{"formula": "NH3 adlayer on the Rh(100) surface", "case": "periodic surface cell of 1.16 square nanometres", "xc": "harmonic free energies on optB88-vdW//rev-vdW-DF2", "remark": "rough, and ignores reactions", "equilibrium adlayer density at 200 °C in 10 Pa NH3 [per nm²]": 0.9, "equilibrium adlayer density at 300 °C in 10 Pa NH3 [per nm²]": 0.0, "equilibrium adlayer density at 400 °C in 10 Pa NH3 [per nm²]": 0.0}
{"formula": "NH3 adlayer/Al-terminated D0₂₃-ZrAl3(110)", "case": "periodic surface cell of 1.47 square nanometres", "xc": "harmonic free energies on optB88-vdW//rev-vdW-DF2", "remark": "not checked against measurements; rough, and ignores reactions", "equilibrium adlayer density at 200 °C in 10 Pa NH3 [per nm²]": 0.0, "equilibrium adlayer density at 300 °C in 10 Pa NH3 [per nm²]": 0.0, "equilibrium adlayer density at 400 °C in 10 Pa NH3 [per nm²]": 0.0}